[HSE06+D3(BJ)] tin sesquioxide (Sn2O3) (space group No. 12), -1% biaxial strain in the (001) plane (remark: without LO-TO splitting): highest phonon wavenumber at q = 0 (without LO–TO splitting) = 705 cm^-1
[r2SCAN] Ti2Rh2AsP (space group No. 115), on the lattice of Zr2Rh2AsP (remark: without LO-TO splitting): highest phonon wavenumber at q = 0 (without LO–TO splitting) = 261 cm^-1
[LDA] KTlS5 (space group Cm): average electron effective mass = 0.67 m_e
[r2SCAN+D4] Ga3SiCN3 (space group No. 6): calculated E_gap = 3.01 eV
[r2SCAN] cesium niobate (CsNbO3) (space group No. 99): calculated E_gap = 2.06 eV
[HSE06] InGaP2 (space group No. 156): calculated E_gap = 1.42 eV; vs expt.: InGaP2 (phase not stated): band gap = 1.83 eV (p-type layer in tandem cell)
[PBEsol] LiAgTaNbO6 (space group No. 146): mean electronic dielectric constant ε_∞ = 6.173, directionally averaged long-wavelength refractive index = 2.485, refractive index difference n_e − n_o = -0.056
[r2SCAN] BaSI (space group No. 71) (remark: doubtful): hole effective mass (harmonic mean over directions) = 3.696 m_e
[r2SCAN] ZnCu7 (space group No. 225): ΔE_f = -0.04 eV/atom
[r2SCAN] BaLaNO (space group No. 160), +1.5% biaxial strain in the (10-10) plane: average volume per atom = 20.3 Å³/atom
[Hartree-Fock+SOC] Tl2BaSn2Te4 (space group C2/m), -1.5% uniaxial strain along [010]: calculated E_gap = 3.89 eV
[HISS] LaAl2Si2 (space group No. 164): electronic DOS in a window of about ±0.2 eV centered on the Fermi energy = 0.319 states/eV per atom